Calculations on tetragonal TiSnO4 in I-4m2 with rigid-ion Morse (force field) yield a volume of 12.3 Å³/atom.

With optB86b-vdW, we obtain for tetragonal Ti3NbC2N2 in P4mm a volume of 10.2 Å³/atom.